First-principles data

[one-shot HSE06 on r²SCAN+rVV10 orbitals and geometries] m-Hf0.5Zr0.5O2 (-101) slab in vacuum (P21/c, 8 cation layers), Hf planes alternating with Zr planes, NH3 coverage: 1 per 35 Å² cell on each face (remark: not checked against measurements): surface energy (mean of both faces, relative to the crystal and free NH3 at 0 K) = 0.92 J/m2, energy relative to the bulk monoclinic (P21/c) phase and free NH3 at 0 K = 251.3 meV per cation, energy change from the bare film (per NH3 taken up, negative if favorable) = -1.082 eV
[one-shot HSE06 on r²SCAN+rVV10 orbitals and geometries] suspended 6-cation-layer-thick TiO2 membrane cut parallel to the (112) plane of anatase (I41/amd), after in-plane lattice relaxation, areas referred to the as-cut slab, bare surfaces (remark: not checked against measurements): surface energy (mean of both faces) = 0.85 J/m2
[PBEsol on r²SCAN+rVV10 geometries] a free-standing (100) film of 6 cation layers cut from antipolar orthorhombic (Pbca) ZrO2, indexed on a 10.1 × 5.3 × 5.1 Å cell, at -3% biaxial strain, bare (remark: not checked against measurements): surface energy (mean of both faces, relative to the equally strained crystal) = 1.85 J/m2, energy relative to the bulk monoclinic (P21/c) phase without strain = 589.8 meV per cation, energy of the equally strained crystal that it was cut from relative to the bulk monoclinic (P21/c) phase without strain = 104.7 meV per cation, magnitude of the difference between its faces' vacuum levels = 0.00 eV
[r²SCAN on r²SCAN+rVV10 geometries] a free-standing (001) film of 6 cation layers cut from tetragonal (P42/nmc) HfO2, indexed on a 3.6 × 3.6 × 5.2 Å cell, with 2 NH3 taken up on each face per 25 Å² cell (remark: not checked against measurements; it may have no barrier to the lower form; only metastable): surface energy (mean of both faces, relative to the crystal and free NH3 at 0 K) = 0.56 J/m2, energy relative to the bulk monoclinic (P21/c) phase and free NH3 at 0 K = 294.8 meV per cation, energy change from the bare film (per NH3 taken up, negative if favorable) = -0.737 eV